Computed values

orthorhombic dicobalt carbide (Pnnm), under +3.6% of biaxial strain in the (001) plane
functional: r²SCAN
remark: doubtful
density of states within about 0.4 eV of the Fermi level: 0.999 states/eV per atom

TaNbC2 (R-3m), (11-20) surface, 9.4 Å film
functional: WC
computed band gap: 0.00 eV

Ga4PAsSb2 (P3m1)
functional: GGA-PBEsol
computed gap between filled and empty levels: 0.000 eV

(11-20)-oriented InGaPSb surface (R3m), 8.4 Å film
functional: SevenNet-l3i5 (machine-learned potential)
surface energy: 0.24 J/m²